## V2N (divanadium nitride) (P-31m, #162), rhenium diffusion via vacancies, at a V lattice site with a paired V vacancy, rich limits bounded by the pure elements or by spontaneously forming vacancies, no competing compounds included
r2SCAN meta-GGA results
remark: this method missed its lab check; diffusion in real samples may be far faster
activation energy of diffusion with equilibrium vacancies (V-rich): 5.73 eV
activation energy of diffusion with equilibrium vacancies (N-rich): 4.09 eV

## TaSi2 (tantalum disilicide) (P6_222, #180), gallium diffusion via vacancies, Si-substitutional, in a pair with V_Si, rich limits at Δμ_i = 0 or zero vacancy formation energy, whichever is reached first, without other compounds
PBEsol on r2SCAN geometries results
remark: the same calculation in r2SCAN missed its lab check; diffusion in real samples may be far faster
activation energy of diffusion with equilibrium vacancies (Ta-rich): 2.19 eV
activation energy of diffusion with equilibrium vacancies (Si-rich): 3.06 eV

## NbSi2 (niobium disilicide) (P6_222, #180), bismuth diffusion via vacancies, Si-substitutional, in a pair with V_Si, rich limits at Δμ_i = 0 or zero vacancy formation energy, whichever is reached first, without other compounds
PBEsol on r2SCAN geometries results
remark: the same calculation in r2SCAN missed its lab check; diffusion in real samples may be far faster
activation energy of diffusion with equilibrium vacancies (Nb-rich): 2.23 eV
activation energy of diffusion with equilibrium vacancies (Si-rich): 3.22 eV

## HfC (hafnium(IV) carbide) (Fm-3m, #225), ruthenium diffusion via vacancies, C-substitutional, in a pair with V_C, rich limits at Δμ_i = 0 or zero vacancy formation energy, whichever is reached first, without other compounds
r2SCAN meta-GGA results
remark: this method missed its lab check; diffusion in real samples may be far faster
activation energy of diffusion with equilibrium vacancies (Hf-rich): 2.30 eV
activation energy of diffusion with equilibrium vacancies (C-rich): 3.74 eV